## cobalt (space group P63/mmc), step running along the [-12-10] direction on the (10-10) facet, unreconstructed, one layer high
r²SCAN+rVV10 on rescaled PBEsol geometries results
remark: this method missed its lab check
step formation energy per length (extrapolated to an isolated step from terraces 7.9 to 15.8 Å wide): 131.7 meV/Å